DFT results

tetragonal LaCo2B2 in I4/mmm, tetragonal, P = 12 GPa; CHGNet 0.3.0 (machine-learned potential); volume 12.0 Å³/atom
tetragonal SrIrNiP2 in I-4m2, tetragonal; MACE-MPA-0 (machine-learned potential); volume 18.2 Å³/atom